First-principles data

HSE06 run on rock-salt magnesia, N_O-Vac_Mg complex, charge 0, spin 1/2, about Cs symmetry, nucleus: Mg with 5 O at 2.01 to 2.09 Å, 2.82 Å from the atom with the most spin (remark: this charge is never the stable one; the isotropic part lacks core polarization) finished: smallest-magnitude principal value of the ²⁵Mg hyperfine tensor = 0.18 MHz, ²⁵Mg HFC principal component Aii (middle in magnitude) = 0.20 MHz, principal value of A(²⁵Mg) with the greatest magnitude = -0.66 MHz